Relaxed structures from a DFT study of Mn substituting for Co at the Σ9 (221)[1-10] symmetric tilt grain boundary in fluorite CoSi2

They can include metastable forms and reference structures, such as a clean host or a free molecule. Learned potentials proposed many of the starting structures, and made any amorphous part.

A slab (83 Co, 1 Mn and 168 Si atoms, net moment 3.2 μB), relaxed in r2SCAN with the first 42 atoms held:
252
Lattice="11.276 0 0 0 11.276 0 0 0 37.57" pbc="T T F"
Si 0.838 6.887 16.794
Si 4.597 6.887 16.794
Si 8.356 6.887 16.794
Si 2.748 1.218 16.913
Si 6.507 1.218 16.913
Si 10.266 1.218 16.913
Co 0.875 2.453 17.428
Co 4.633 2.453 17.428
Co 8.392 2.453 17.428
Si 2.754 3.601 17.701
Si 6.513 3.601 17.701
Si 10.271 3.601 17.701
Si 0.875 9.292 17.97
Si 4.634 9.292 17.97
Si 8.392 9.292 17.97
Co 2.731 10.625 18.199
Co 6.49 10.625 18.199
Co 10.249 10.625 18.199
Si 0.838 0.519 18.541
Si 4.596 0.519 18.541
Si 8.355 0.519 18.541
Si 1.045 6.157 19.025
Si 4.804 6.157 19.025
Si 8.562 6.157 19.025
Co 2.91 4.987 19.367
Co 6.669 4.987 19.367
Co 10.427 4.987 19.367
Si 1.008 3.654 19.596
Si 4.766 3.654 19.596
Si 8.525 3.654 19.596
Si 2.888 9.239 19.865
Si 6.646 9.239 19.865
Si 10.405 9.239 19.865
Co 1.008 8.091 20.138
Co 4.767 8.091 20.138
Co 8.525 8.091 20.138
Si 2.893 6.856 20.653
Si 6.652 6.856 20.653
Si 10.41 6.856 20.653
Si 1.044 1.249 20.772
Si 4.803 1.249 20.772
Si 8.562 1.249 20.772
Si 2.748 5.024 6.491
Si 6.506 5.024 6.491
Si 10.265 5.024 6.491
Co 0.868 6.327 6.803
Co 4.626 6.327 6.803
Co 8.385 6.327 6.803
Si 2.747 7.515 7.316
Si 6.506 7.515 7.316
Si 10.265 7.514 7.315
Si 0.867 1.931 7.374
Si 4.626 1.931 7.374
Si 8.385 1.931 7.374
Co 2.746 3.149 7.702
Co 6.505 3.149 7.701
Co 10.263 3.149 7.702
Si 0.867 4.425 8.098
Si 4.625 4.425 8.098
Si 8.384 4.425 8.098
Si 2.746 10.045 8.156
Si 6.505 10.045 8.155
Si 10.263 10.045 8.156
Co 0.866 11.248 8.526
Co 4.625 11.248 8.526
Co 8.383 11.248 8.526
Si 2.746 1.25 8.993
Si 6.504 1.25 8.993
Si 10.263 1.25 8.993
Si 0.869 6.908 9.006
Si 4.627 6.908 9.007
Si 8.386 6.908 9.006
Co 2.748 8.148 9.487
Co 6.506 8.147 9.487
Co 10.265 8.148 9.487
Si 2.745 3.777 9.894
Si 6.504 3.777 9.894
Si 10.263 3.777 9.894
Si 0.867 9.398 9.897
Si 4.625 9.398 9.897
Si 8.384 9.398 9.897
Co 0.865 5.031 10.329
Co 4.624 5.031 10.329
Co 8.383 5.031 10.329
Si 0.864 0.62 10.74
Si 4.622 0.62 10.74
Si 8.381 0.62 10.74
Si 2.744 6.264 10.802
Si 6.502 6.264 10.802
Si 10.261 6.264 10.802
Co 2.742 1.88 11.198
Co 6.5 1.88 11.198
Co 10.259 1.88 11.198
Si 0.861 3.137 11.652
Si 4.62 3.137 11.652
Si 8.378 3.137 11.652
Si 2.74 8.77 11.697
Si 6.499 8.77 11.697
Si 10.258 8.77 11.697
Co 0.862 10.028 12.105
Co 4.62 10.028 12.105
Co 8.379 10.028 12.105
Si 2.741 0.001 12.517
Si 6.499 0.001 12.517
Si 10.258 0.001 12.517
Si 0.86 5.641 12.553
Si 4.619 5.641 12.553
Si 8.377 5.641 12.553
Co 2.738 6.886 13.025
Co 6.497 6.886 13.026
Co 10.256 6.886 13.025
Si 2.738 2.519 13.41
Si 6.496 2.519 13.41
Si 10.255 2.519 13.41
Si 0.857 8.155 13.439
Si 4.616 8.155 13.439
Si 8.375 8.155 13.439
Co 0.857 3.772 13.885
Co 4.615 3.772 13.886
Co 8.373 3.772 13.885
Si 0.859 10.637 14.316
Si 4.617 10.637 14.316
Si 8.376 10.637 14.316
Si 2.734 5.017 14.365
Si 6.493 5.017 14.365
Si 10.251 5.017 14.364
Co 2.738 0.627 14.717
Co 6.497 0.627 14.717
Co 10.255 0.627 14.717
Si 0.858 1.861 15.167
Si 4.617 1.861 15.167
Si 8.375 1.861 15.167
Si 2.726 7.503 15.214
Si 6.485 7.503 15.214
Si 10.244 7.503 15.214
Co 0.851 8.762 15.686
Co 4.61 8.762 15.686
Co 8.369 8.762 15.685
Si 2.732 10.016 16.049
Si 6.491 10.016 16.049
Si 10.25 10.016 16.049
Si 0.854 4.339 16.059
Si 4.613 4.339 16.06
Si 8.372 4.339 16.059
Co 2.722 5.629 16.668
Co 6.48 5.629 16.669
Co 10.24 5.629 16.665
Co 2.92 11.267 20.895
Co 6.68 11.267 20.893
Co 10.439 11.268 20.889
Si 2.911 4.379 21.518
Si 6.666 4.379 21.518
Si 10.427 4.377 21.518
Si 1.031 9.975 21.514
Si 4.788 9.977 21.505
Si 8.549 9.976 21.508
Co 1.037 3.128 21.877
Co 4.79 3.124 21.882
Co 8.547 3.128 21.878
Si 6.676 1.864 22.348
Si 10.436 1.87 22.337
Si 2.917 1.862 22.354
Si 1.026 7.505 22.404
Si 4.785 7.495 22.398
Si 8.546 7.5 22.401
Co 6.668 6.264 22.849
Co 10.425 6.264 22.849
Co 2.905 6.266 22.851
Si 4.787 5.002 23.247
Si 6.67 10.648 23.194
Si 2.914 10.651 23.198
Si 10.43 10.658 23.193
Si 1.03 4.999 23.26
Si 8.548 4.998 23.262
Co 1.033 9.415 23.703
Co 4.792 9.404 23.679
Co 8.554 9.41 23.688
Si 1.039 2.521 24.122
Si 4.794 2.512 24.129
Si 8.554 2.518 24.122
Si 2.914 8.15 24.17
Si 10.432 8.147 24.168
Si 6.671 8.151 24.162
Co 2.911 1.237 24.543
Co 6.68 1.235 24.534
Co 10.435 1.259 24.512
Si 10.432 5.633 25.049
Si 1.041 11.27 25.046
Si 4.794 11.27 25.012
Si 8.554 11.27 25.025
Si 6.684 5.638 25.052
Si 2.906 5.652 25.059
Co 1.03 4.382 25.473
Co 4.792 4.4 25.455
Co 8.566 4.375 25.478
Si 6.669 3.135 25.844
Si 2.921 3.134 25.86
Si 10.439 3.121 25.921
Si 1.038 8.788 25.934
Si 4.795 8.765 25.903
Si 8.551 8.777 25.913
Co 2.91 7.53 26.395
Co 6.681 7.519 26.379
Co 10.432 7.492 26.377
Si 6.676 0.607 26.748
Si 10.437 0.658 26.65
Si 2.905 0.604 26.759
Si 1.039 6.247 26.828
Si 8.553 6.246 26.838
Si 4.793 6.261 26.833
Co 4.794 10.648 27.235
Co 0.989 10.683 27.326
Co 8.61 10.673 27.287
Si 1.027 3.755 27.686
Si 4.786 3.782 27.671
Si 8.574 3.763 27.69
Si 10.44 9.3 27.656
Si 2.906 9.408 27.708
Si 6.676 9.4 27.676
Co 2.931 2.502 28.044
Co 6.652 2.522 28.022
Co 10.458 2.411 28.158
Si 4.818 1.269 28.533
Si 8.434 1.331 28.538
Si 2.925 6.901 28.605
Si 6.667 6.874 28.582
Si 10.43 6.908 28.618
Si 1.168 1.312 28.651
Co 1.034 5.616 29.04
Mn 10.454 0.054 29.074
Co 4.784 5.616 29.054
Co 8.566 5.617 29.055
Si 6.671 4.379 29.435
Si 10.45 4.397 29.447
Si 4.814 10.061 29.446
Si 2.913 4.383 29.463
Si 1.13 10.025 29.541
Si 8.435 9.99 29.457
Co 6.649 8.764 29.892
Co 10.452 8.873 29.944
Co 2.913 8.805 29.954
Si 1.033 7.524 30.201
Si 4.783 7.549 30.246
Si 8.556 7.557 30.219
Si 6.68 1.941 30.269
Si 3.046 1.979 30.253
Si 10.067 2.254 30.426
Co 8.569 0.664 30.747
Co 4.819 0.719 30.751
Si 3.084 10.684 31.118
Si 6.652 10.705 31.08
Si 9.908 10.338 31.493

A slab (84 Co and 168 Si atoms), relaxed in r2SCAN with the first 42 atoms held:
252
Lattice="11.276 0 0 0 11.276 0 0 0 37.57" pbc="T T F"
Si 0.838 6.887 16.794
Si 4.597 6.887 16.794
Si 8.356 6.887 16.794
Si 2.748 1.218 16.913
Si 6.507 1.218 16.913
Si 10.266 1.218 16.913
Co 0.875 2.453 17.428
Co 4.633 2.453 17.428
Co 8.392 2.453 17.428
Si 2.754 3.601 17.701
Si 6.513 3.601 17.701
Si 10.271 3.601 17.701
Si 0.875 9.292 17.97
Si 4.634 9.292 17.97
Si 8.392 9.292 17.97
Co 2.731 10.625 18.199
Co 6.49 10.625 18.199
Co 10.249 10.625 18.199
Si 0.838 0.519 18.541
Si 4.596 0.519 18.541
Si 8.355 0.519 18.541
Si 1.045 6.157 19.025
Si 4.804 6.157 19.025
Si 8.562 6.157 19.025
Co 2.91 4.987 19.367
Co 6.669 4.987 19.367
Co 10.427 4.987 19.367
Si 1.008 3.654 19.596
Si 4.766 3.654 19.596
Si 8.525 3.654 19.596
Si 2.888 9.239 19.865
Si 6.646 9.239 19.865
Si 10.405 9.239 19.865
Co 1.008 8.091 20.138
Co 4.767 8.091 20.138
Co 8.525 8.091 20.138
Si 2.893 6.856 20.653
Si 6.652 6.856 20.653
Si 10.41 6.856 20.653
Si 1.044 1.249 20.772
Si 4.803 1.249 20.772
Si 8.562 1.249 20.772
Si 2.749 5.019 6.49
Si 6.507 5.019 6.49
Si 10.266 5.019 6.49
Co 0.869 6.323 6.802
Co 4.627 6.323 6.802
Co 8.386 6.323 6.802
Si 2.748 7.51 7.315
Si 6.507 7.51 7.315
Si 10.266 7.51 7.315
Si 0.868 1.927 7.373
Si 4.627 1.927 7.373
Si 8.386 1.927 7.373
Co 2.747 3.145 7.701
Co 6.506 3.145 7.701
Co 10.264 3.145 7.701
Si 0.868 4.421 8.098
Si 4.626 4.421 8.098
Si 8.385 4.421 8.098
Si 2.747 10.041 8.155
Si 6.506 10.041 8.155
Si 10.264 10.041 8.155
Co 0.867 11.243 8.526
Co 4.626 11.243 8.526
Co 8.384 11.243 8.526
Si 2.747 1.246 8.993
Si 6.505 1.246 8.993
Si 10.264 1.246 8.993
Si 0.869 6.904 9.006
Si 4.628 6.904 9.006
Si 8.387 6.904 9.006
Co 2.748 8.143 9.486
Co 6.507 8.143 9.486
Co 10.266 8.143 9.486
Si 2.746 3.774 9.893
Si 6.505 3.774 9.893
Si 10.264 3.774 9.893
Si 0.868 9.394 9.897
Si 4.626 9.394 9.897
Si 8.385 9.394 9.897
Co 0.866 5.027 10.329
Co 4.625 5.027 10.329
Co 8.383 5.027 10.329
Si 0.864 0.616 10.74
Si 4.623 0.616 10.74
Si 8.382 0.616 10.74
Si 2.744 6.26 10.802
Si 6.503 6.26 10.802
Si 10.262 6.26 10.802
Co 2.743 1.876 11.197
Co 6.501 1.876 11.197
Co 10.26 1.877 11.198
Si 0.862 3.134 11.652
Si 4.621 3.134 11.652
Si 8.379 3.134 11.652
Si 2.741 8.767 11.697
Si 6.5 8.767 11.697
Si 10.258 8.767 11.696
Co 0.862 10.025 12.104
Co 4.621 10.025 12.105
Co 8.38 10.025 12.104
Si 2.741 11.274 12.517
Si 6.5 11.274 12.517
Si 10.259 11.274 12.517
Si 0.861 5.639 12.553
Si 4.619 5.638 12.553
Si 8.378 5.639 12.552
Co 2.739 6.884 13.025
Co 6.498 6.884 13.025
Co 10.256 6.884 13.025
Si 2.739 2.517 13.409
Si 6.497 2.517 13.409
Si 10.256 2.517 13.409
Si 0.858 8.152 13.439
Si 4.616 8.152 13.439
Si 8.375 8.152 13.439
Co 0.857 3.77 13.885
Co 4.616 3.77 13.886
Co 8.374 3.77 13.885
Si 0.859 10.636 14.315
Si 4.618 10.636 14.315
Si 8.377 10.636 14.315
Si 2.734 5.015 14.365
Si 6.493 5.015 14.365
Si 10.252 5.015 14.364
Co 2.738 0.626 14.717
Co 6.497 0.626 14.717
Co 10.255 0.626 14.717
Si 0.858 1.859 15.167
Si 4.617 1.859 15.167
Si 8.376 1.86 15.167
Si 2.727 7.502 15.214
Si 6.486 7.502 15.214
Si 10.244 7.502 15.213
Co 0.852 8.762 15.685
Co 4.611 8.762 15.686
Co 8.369 8.762 15.685
Si 2.733 10.015 16.049
Si 6.492 10.015 16.049
Si 10.25 10.015 16.049
Si 0.855 4.339 16.059
Si 4.613 4.339 16.059
Si 8.372 4.339 16.059
Co 2.722 5.629 16.667
Co 6.481 5.629 16.668
Co 10.24 5.628 16.665
Co 2.921 11.267 20.896
Co 6.679 11.266 20.895
Co 10.438 11.266 20.893
Si 2.911 4.378 21.518
Si 6.665 4.378 21.518
Si 10.425 4.378 21.518
Si 1.031 9.975 21.512
Si 4.788 9.976 21.506
Si 8.548 9.975 21.508
Co 1.035 3.127 21.878
Co 4.79 3.123 21.883
Co 8.546 3.126 21.879
Si 10.435 1.869 22.333
Si 2.917 1.863 22.355
Si 6.675 1.863 22.351
Si 1.026 7.501 22.402
Si 4.785 7.495 22.399
Si 8.543 7.499 22.401
Co 2.906 6.264 22.85
Co 10.423 6.264 22.847
Co 6.666 6.263 22.851
Si 6.668 10.647 23.195
Si 2.914 10.651 23.198
Si 10.43 10.654 23.194
Si 1.03 4.999 23.257
Si 4.786 5 23.251
Si 8.546 4.997 23.26
Co 1.035 9.412 23.696
Co 4.791 9.404 23.682
Co 8.55 9.409 23.688
Si 1.037 2.519 24.123
Si 4.794 2.51 24.13
Si 8.552 2.517 24.125
Si 2.914 8.148 24.168
Si 6.668 8.149 24.164
Si 10.43 8.149 24.164
Co 2.911 1.237 24.544
Co 6.679 1.234 24.54
Co 10.433 1.257 24.508
Si 10.428 5.628 25.041
Si 1.037 11.272 25.03
Si 4.793 11.269 25.013
Si 8.556 11.272 25.018
Si 2.906 5.648 25.057
Si 6.677 5.638 25.055
Co 1.028 4.385 25.469
Co 4.788 4.393 25.462
Co 8.561 4.378 25.478
Si 6.669 3.132 25.849
Si 2.914 3.131 25.867
Si 10.435 3.121 25.9
Si 1.036 8.78 25.925
Si 4.795 8.763 25.906
Si 8.55 8.772 25.913
Co 2.91 7.526 26.391
Co 6.679 7.517 26.384
Co 10.429 7.488 26.367
Si 10.439 0.644 26.664
Si 2.907 0.602 26.759
Si 6.676 0.605 26.755
Si 1.035 6.248 26.827
Si 8.551 6.245 26.844
Si 4.792 6.258 26.834
Co 4.795 10.647 27.236
Co 0.995 10.679 27.294
Co 8.611 10.672 27.275
Si 10.441 9.319 27.65
Si 1.022 3.75 27.677
Si 4.775 3.774 27.677
Si 8.566 3.755 27.69
Si 2.904 9.407 27.7
Si 6.682 9.404 27.683
Co 6.648 2.519 28.03
Co 10.455 2.411 28.121
Co 2.91 2.496 28.057
Si 4.809 1.268 28.534
Si 8.461 1.311 28.538
Si 1.118 1.28 28.628
Si 2.916 6.9 28.601
Si 6.67 6.872 28.588
Si 10.425 6.899 28.599
Co 10.477 0.029 29.022
Co 1.025 5.606 29.036
Co 4.779 5.614 29.055
Co 8.569 5.606 29.061
Si 6.67 4.38 29.436
Si 10.448 4.373 29.436
Si 2.904 4.384 29.455
Si 1.09 10.046 29.502
Si 8.461 10.01 29.462
Si 4.805 10.059 29.454
Co 2.892 8.81 29.941
Co 6.646 8.764 29.892
Co 10.454 8.858 29.896
Si 3.004 1.934 30.246
Si 1.024 7.524 30.187
Si 4.769 7.556 30.238
Si 8.562 7.565 30.213
Si 6.675 1.918 30.263
Si 10.165 2.12 30.353
Co 4.806 0.712 30.744
Co 8.56 0.664 30.715
Si 3.026 10.713 31.079
Si 6.655 10.707 31.08
Si 10.079 10.466 31.349

A slab (83 Co, 1 Mn and 168 Si atoms, net moment 0.8 μB), relaxed in r2SCAN with the first 42 atoms held:
252
Lattice="11.276 0 0 0 11.276 0 0 0 37.57" pbc="T T F"
Si 0.838 6.887 16.794
Si 4.597 6.887 16.794
Si 8.356 6.887 16.794
Si 2.748 1.218 16.913
Si 6.507 1.218 16.913
Si 10.266 1.218 16.913
Co 0.875 2.453 17.428
Co 4.633 2.453 17.428
Co 8.392 2.453 17.428
Si 2.754 3.601 17.701
Si 6.513 3.601 17.701
Si 10.271 3.601 17.701
Si 0.875 9.292 17.97
Si 4.634 9.292 17.97
Si 8.392 9.292 17.97
Co 2.731 10.625 18.199
Co 6.49 10.625 18.199
Co 10.249 10.625 18.199
Si 0.838 0.519 18.541
Si 4.596 0.519 18.541
Si 8.355 0.519 18.541
Si 1.045 6.157 19.025
Si 4.804 6.157 19.025
Si 8.562 6.157 19.025
Co 2.91 4.987 19.367
Co 6.669 4.987 19.367
Co 10.427 4.987 19.367
Si 1.008 3.654 19.596
Si 4.766 3.654 19.596
Si 8.525 3.654 19.596
Si 2.888 9.239 19.865
Si 6.646 9.239 19.865
Si 10.405 9.239 19.865
Co 1.008 8.091 20.138
Co 4.767 8.091 20.138
Co 8.525 8.091 20.138
Si 2.893 6.856 20.653
Si 6.652 6.856 20.653
Si 10.41 6.856 20.653
Si 1.044 1.249 20.772
Si 4.803 1.249 20.772
Si 8.562 1.249 20.772
Si 2.748 5.024 6.491
Si 6.506 5.024 6.491
Si 10.265 5.024 6.491
Co 0.867 6.328 6.803
Co 4.626 6.328 6.803
Co 8.385 6.328 6.803
Si 2.747 7.515 7.316
Si 6.506 7.515 7.316
Si 10.264 7.515 7.316
Si 0.867 1.932 7.374
Si 4.626 1.932 7.374
Si 8.385 1.932 7.374
Co 2.746 3.15 7.702
Co 6.505 3.15 7.701
Co 10.263 3.15 7.701
Si 0.867 4.425 8.098
Si 4.625 4.426 8.098
Si 8.384 4.426 8.098
Si 2.746 10.045 8.156
Si 6.505 10.045 8.156
Si 10.263 10.045 8.156
Co 0.866 11.248 8.527
Co 4.625 11.248 8.527
Co 8.383 11.248 8.527
Si 2.746 1.25 8.993
Si 6.504 1.25 8.993
Si 10.263 1.25 8.993
Si 0.869 6.908 9.007
Si 4.627 6.908 9.007
Si 8.386 6.908 9.007
Co 2.748 8.147 9.487
Co 6.506 8.147 9.488
Co 10.265 8.147 9.488
Si 2.745 3.777 9.894
Si 6.504 3.777 9.894
Si 10.263 3.777 9.894
Si 0.867 9.398 9.897
Si 4.625 9.398 9.897
Si 8.384 9.398 9.897
Co 0.865 5.031 10.329
Co 4.624 5.031 10.329
Co 8.383 5.031 10.329
Si 0.864 0.619 10.741
Si 4.622 0.62 10.741
Si 8.381 0.62 10.741
Si 2.744 6.264 10.802
Si 6.502 6.264 10.802
Si 10.261 6.264 10.802
Co 2.742 1.88 11.198
Co 6.5 1.88 11.198
Co 10.259 1.88 11.198
Si 0.861 3.137 11.652
Si 4.62 3.137 11.652
Si 8.379 3.137 11.652
Si 2.74 8.77 11.698
Si 6.499 8.77 11.698
Si 10.258 8.77 11.698
Co 0.861 10.028 12.105
Co 4.62 10.028 12.105
Co 8.379 10.028 12.105
Si 2.741 0.001 12.517
Si 6.499 0.001 12.517
Si 10.258 0.001 12.517
Si 0.86 5.641 12.553
Si 4.619 5.641 12.553
Si 8.377 5.641 12.553
Co 2.738 6.886 13.025
Co 6.497 6.886 13.026
Co 10.256 6.886 13.026
Si 2.738 2.518 13.41
Si 6.497 2.519 13.41
Si 10.255 2.519 13.41
Si 0.857 8.155 13.44
Si 4.616 8.155 13.44
Si 8.374 8.155 13.439
Co 0.857 3.771 13.886
Co 4.615 3.771 13.885
Co 8.374 3.772 13.886
Si 0.859 10.637 14.316
Si 4.618 10.637 14.316
Si 8.376 10.637 14.316
Si 2.734 5.017 14.364
Si 6.492 5.017 14.365
Si 10.252 5.017 14.365
Co 2.738 0.626 14.717
Co 6.497 0.627 14.717
Co 10.255 0.627 14.717
Si 0.858 1.861 15.167
Si 4.617 1.861 15.167
Si 8.375 1.861 15.167
Si 2.727 7.503 15.213
Si 6.485 7.503 15.214
Si 10.244 7.503 15.214
Co 0.852 8.763 15.686
Co 4.61 8.763 15.687
Co 8.369 8.763 15.686
Si 2.732 10.015 16.049
Si 6.491 10.016 16.049
Si 10.25 10.015 16.049
Si 0.855 4.34 16.059
Si 4.612 4.34 16.059
Si 8.372 4.34 16.06
Co 2.722 5.63 16.665
Co 6.48 5.63 16.666
Co 10.24 5.63 16.667
Co 2.92 11.265 20.931
Co 6.679 11.264 20.902
Co 10.438 11.264 20.902
Si 2.91 4.367 21.508
Si 6.668 4.374 21.513
Si 10.425 4.375 21.513
Si 1.03 9.973 21.511
Si 4.79 9.973 21.511
Si 8.548 9.974 21.507
Co 1.034 3.123 21.888
Co 4.789 3.122 21.888
Co 8.55 3.124 21.884
Si 6.678 1.86 22.346
Si 10.432 1.86 22.347
Si 2.918 1.858 22.372
Si 1.025 7.499 22.394
Si 4.786 7.499 22.394
Si 8.543 7.493 22.398
Co 2.906 6.26 22.832
Co 6.66 6.259 22.85
Co 10.429 6.259 22.852
Si 8.546 5.001 23.246
Si 6.668 10.647 23.202
Si 10.432 10.647 23.203
Si 2.912 10.655 23.218
Si 1.019 4.992 23.26
Si 4.797 4.992 23.258
Co 1.041 9.399 23.69
Co 4.786 9.398 23.689
Co 8.551 9.403 23.681
Si 1.017 2.517 24.117
Si 4.812 2.517 24.116
Si 8.553 2.517 24.124
Si 2.913 8.15 24.17
Si 6.672 8.151 24.16
Si 10.43 8.151 24.16
Co 6.677 1.247 24.538
Co 10.43 1.248 24.538
Co 2.915 1.252 24.601
Si 2.914 5.648 24.954
Si 6.673 5.635 25.046
Si 10.43 5.636 25.047
Si 1.022 11.263 25.003
Si 4.81 11.263 25.003
Si 8.554 11.274 25.015
Co 1.057 4.38 25.497
Co 4.774 4.378 25.495
Co 8.553 4.395 25.458
Si 2.916 3.101 25.814
Si 6.692 3.138 25.847
Si 10.417 3.139 25.847
Si 1.047 8.773 25.922
Si 4.784 8.772 25.921
Si 8.553 8.782 25.915
Co 2.917 7.452 26.392
Co 6.684 7.53 26.378
Co 10.424 7.531 26.379
Si 2.918 0.589 26.785
Si 6.685 0.597 26.753
Si 10.426 0.597 26.754
Si 0.952 6.287 26.834
Si 4.882 6.286 26.831
Si 8.555 6.253 26.84
Mn 2.916 4.966 27.231
Co 1.059 10.672 27.236
Co 4.778 10.671 27.235
Co 8.557 10.658 27.245
Si 0.99 3.737 27.724
Si 4.847 3.738 27.72
Si 8.555 3.737 27.672
Si 2.919 9.373 27.677
Si 6.675 9.414 27.695
Si 10.44 9.414 27.695
Co 6.644 2.492 28.049
Co 10.469 2.493 28.049
Si 1.047 1.263 28.533
Si 4.792 1.262 28.533
Si 8.558 1.281 28.542
Si 6.675 6.874 28.604
Si 10.437 6.874 28.606
Si 2.918 6.917 28.666
Co 1.068 5.583 29.036
Co 4.768 5.582 29.033
Co 8.556 5.594 29.054
Si 6.682 4.402 29.446
Si 10.43 4.402 29.449
Si 1.038 10.042 29.466
Si 4.8 10.042 29.466
Si 8.557 10.059 29.477
Si 2.918 4.357 29.59
Co 2.919 8.791 29.892
Co 6.675 8.781 29.894
Co 10.439 8.783 29.895
Si 2.92 1.968 30.084
Si 1.027 7.545 30.232
Si 4.812 7.543 30.231
Si 8.558 7.557 30.203
Si 6.685 1.885 30.261
Si 10.431 1.885 30.261
Co 1.084 0.705 30.687
Co 4.756 0.704 30.688
Co 8.557 0.697 30.728
Si 2.92 10.682 31.067
Si 6.648 10.71 31.061
Si 10.468 10.711 31.062
